ZrW2Mo3N6 in P312 by MACE-MPA-0 (machine-learned potential) => second-order elastic constant C44 169.5 GPa, ν_VRH 0.302, longitudinal sound velocity v_l (polycrystalline) 7.347 km s⁻¹, transverse elastic wave velocity in the polycrystal 3.916 km s⁻¹, Debye characteristic temperature from elastic data 597.0 K
Zn2Cd3SeTe4 in I-4m2, no. 119 by Stillinger-Weber (force field) => second-order elastic constant C44 27.18 GPa, ν_VRH 0.306, longitudinal sound velocity v_l (polycrystalline) 3.739 km s⁻¹, transverse elastic wave velocity in the polycrystal 1.976 km s⁻¹, Debye characteristic temperature from elastic data 210.7 K
Ga3NiRh2 in P4/mmm, no. 123 by MACE-MPA-0 (machine-learned potential) => second-order elastic constant C44 66.98 GPa, ν_VRH 0.364, longitudinal sound velocity v_l (polycrystalline) 4.982 km s⁻¹, transverse elastic wave velocity in the polycrystal 2.307 km s⁻¹, Debye characteristic temperature from elastic data 325.0 K
RbNaTlBi in R3m by MACE-MPA-0 (machine-learned potential) => second-order elastic constant C44 4.99 GPa, ν_VRH 0.248, longitudinal sound velocity v_l (polycrystalline) 1.875 km s⁻¹, transverse elastic wave velocity in the polycrystal 1.085 km s⁻¹, Debye characteristic temperature from elastic data 103.1 K